First-principles data

Within DFT (PBE), the (111) surface of Cu3Pt [Pm-3m] (8.5 Å film) is found to have a N(E) within ~0.2 eV of E_F of 0.352 states/eV per atom.

γ-TiAl [P4/mmm] was studied in DFT-LDA, where its N(E) within ~0.2 eV of E_F equals 0.870 states/eV per atom and its ⟨v_F⟩ equals 3.834 10⁵ m/s.

Within DFT (PBE), an Al4Co(10-11) slab [R-3m] (slab thickness = 7.3 Å) is found to have a N(E) within ~0.2 eV of E_F of 0.618 states/eV per atom, a near-E_F spin polarization of -8.74 % and a maximum local spin moment of 0.749 Bohr magnetons.

an AgCa(001) slab [Cmcm] (slab thickness = 13.7 Å) was studied in DFT (r2SCAN), where its N(E) within ~0.2 eV of E_F equals 0.616 states/eV per atom.